Formula, System, Theory, Remark, Result
aqueous cleavage of the B-O bond of B(OH)2-OSi(OH)3 (a cluster model of borosilicate glass) by HF with H3PO4, "extra explicit H2O: 3, etchant: 1 mol/L, preassociated, mechanism: associative, path: alternative to lowest found", r2SCAN-D4/SMD//B3LYP-D4, this method missed its lab check, "overall free-energy barrier ΔG‡ (25 °C, largest climb from the reactants or any earlier minimum) 57.2 kJ/mol"
cleavage of the Si–N bond of the silicon nitride cluster model Si(NH2)2(OH)-NHSiH3 by HCl in aqueous solution, "3 additional explicit water molecules, 1 M preassociated etchant, associative pathway", PBE0-D3(BJ)/SMD//B3LYP-D4, "this method missed its lab check; probably overstates the barrier, as another protonated group would leave first; ωB97M-V's Si-N barriers are far below those from measured etch rates", "overall free-energy barrier ΔG‡ (25 °C, largest climb from the reactants or any earlier minimum) 107.4 kJ/mol; log₁₀(k_TST/s⁻¹) per bond (25 °C, [preassociated etchant] = 1 M) -6.0"